compound, case, functional, remark, ω_harm [1/cm], vibrational wavenumber in the harmonic approximation with hydrogen exchanged for deuterium [1/cm]
α-cristobalite SiO2(101) surface with 4.9 single silanol groups per nm², "band of the Si-O stretch of OH bonded to Si (mixed with the motion of the slab's own bonds; the lower in wavenumber of 2 such; one mode per cell) at the reacting site after the step O-H* + SiH3(NiPr2) → O-SiH3* + HNiPr2, 1.6 nm² surface cell", r2SCAN+rVV10, such values missed their lab check in r2SCAN+rVV10; the product may have lower forms, 940, 920